Formula	Method	Smallest bond length between Al of the adsorbate and Ru of the surface [angstrom]	Minimum Al-Al bond length between adsorbate and surface [angstrom]	Al–C bond length in the adsorbate [angstrom]	max. C-C bond length (adsorbate) [angstrom]
aluminum–CH3CH(CH2)CH3 fragment on the Al/Ru-terminated RuAl(110) surface	rev-vdW-DF2	2.45	2.84	1.99	1.54